First-principles data

Formula	Symmetry	System	Theory	Result
sodium aluminum titanium oxide (NaAlTiO$_4$)	No. 26	-	DFT-HSE06	calculated direct band gap 3.92 eV
intermetallic NbRh$_5$	No. 65	-	DFT-r2SCAN	shear modulus of elasticity 147 GPa; Young's modulus E 374 GPa
HfTiO4	P2/c	-	r2SCAN+U	magnetization M 0.00 μB per atom
Ca3Si2O7	P21/c	-	DFT-r2SCAN	magnetization M 0.00 μB per atom
RbN2	Immm	(100) surface	DFT-r2SCAN	γ$_{surf}$ 0.21 J m-2
potassium arsenide (KAs$_2$)	No. 12	-	DFT-r2SCAN	cell volume per atom 29.2 A^3/atom
praseodymium titanium germanide (PrTiGe)	No. 129	-	DFT-r2SCAN	mass density 6.26 g/cm3; energy relative to the most stable decomposition products 6 meV/atom; density of states at the Fermi level 0.50 per eV per atom
Y2SiSe	I41/amd	-	the RPA on a reaction (on r2SCAN's orbitals)	−ΔE$_{RPA}$ for O$_2$ uptake 11.54 eV per molecule
MnFeAl	P63/mmc	-	DFT-r2SCAN	mass density 5.71 g/cm3; energy relative to the most stable decomposition products 68 meV/atom; cohesive energy E$_c$ 3.99 eV/atom; density of states at the Fermi level 0.27 per eV per atom
yttrium platinum silicide (YPt$_2$Si)	No. 62	(100) surface	DFT-r2SCAN	WF 2.84 eV
Mn6ZnGaN2	Fm-3m	-	DFT-r2SCAN	formation energy per atom -0.39 eV/atom
strontium zinc tantalum oxide (Sr$_3$ZnTa$_2$O$_9$)	No. 164	-	DFT-r2SCAN	cell volume per atom 12.9 A^3/atom